First-principles data

NbMo₃ [Immm] by mBEEF → density of states N(E) averaged over approximately E_F ± 0.2 eV 0.501 states/eV per atom, Fermi velocity averaged over the Fermi surface 7.736 10⁵ m/s
B2 PdIn, +3% biaxial (111) strain at constant perpendicular cell length by PET-OMAD-S (machine-learned potential) → ΔE vs. the undeformed cell 25.01 meV per atom, direction-averaged in-plane stress σ_ip (positive for tension) 7.182 GPa